Simulation summary

interstitial N2 in amorphous In-Ga-O (In:Ga = 1:2), charge state 0, molecular N2, neither N atom bonded to a metal by r²SCAN (remark: a learned potential made the glass) -> distance between the two bonded nitrogen atoms 1.096 Å, maximum harmonic wavenumber ν̃_max of the defect atoms, host held fixed 2369 cm-1, average net Bader charge on that N -0.05 e